Calculated properties

Task: estimate the DFT (LDA) result for Co2Ni (P-3m1).
Answer: density of states within about 0.2 eV of the Fermi level 0.946 states/eV per atom, mean Fermi velocity 3.361 10⁵ m/s, spin polarisation near the Fermi level -66.82 % and largest spin moment on one atom 1.648 μB

Q: What does DFT (LDA) give for a neutral magnesium monovacancy in CuMgO2 (I41/amd, #141) (32 atoms per supercell)?
A: The density of states within about 0.4 eV of the Fermi level is 0.471 states/eV per atom.

Q: What does DFT-PBE give for the (010) facet of GeSi3C (Cm, #8) (7.1 Å thick)?
A: The ionization energy is 4.78 eV.

Task: estimate the DFT-PBE result for substitutional fluorine in a sheet of carbon (C) (1-in-32 replacement).
Answer: ionization energy 4.32 eV

Q: What does DFT-PBEsol give for the (100) facet of diplatinum silicide (Pt2Si) (I4/mmm, #139) (11.8 Å thick)?
A: The density of states within about 0.2 eV of the Fermi level is 0.382 states/eV per atom.

Q: What does DFT-PBE give for the (100) facet of LiCsTeO4 (I-4, #82) (15.1 Å thick)?
A: The ionization energy is 6.74 eV.

Q: What does DFT-PBE give for PdNi2Sb4 (C2/m, #12)?
A: The density of states within about 0.2 eV of the Fermi level is 0.519 states/eV per atom.

Q: What does DFT-PBE give for a neutral Si vacancy (next to 4 Ge) in Si2CGe (P3m1) (32-atom cell, from the pure elements) (remark: doubtful: it includes the strain energy of another functional's geometry)?
A: The defect formation energy is -2.25 eV.